Calculations on Ni2Pt in P-3m1, No. 164 with TPSS yield a computed band gap of 0.00 eV.

Calculations on VAsO5 in P-1 (+2% biaxial strain in the (001) plane) with PBE+D3(BJ) yield a maximum distance from V to its first-shell neighbors of 1.562 angstrom and a (001) out-of-plane strain of -0.082 %.

With PBEsol, we obtain for SnBi2PbO6 in R32, No. 155 an a of 6.088 angstrom, a c of 15.50 angstrom, a ρ_calc of 8.410 g/cm³, an average nearest-neighbor distance of 2.134 angstrom, a min. Bi–1NN distance of 2.236 angstrom and a maximum distance from Bi to its first-shell neighbors of 2.484 angstrom.

With PBEsol, we obtain for FeBiS3 in R3m, No. 160 an a of 6.481 angstrom, a c of 8.156 angstrom, a ρ_calc of 6.061 g/cm³, an average nearest-neighbor distance of 2.324 angstrom, a min. Fe–1NN distance of 2.250 angstrom and a maximum distance from Fe to its first-shell neighbors of 2.398 angstrom.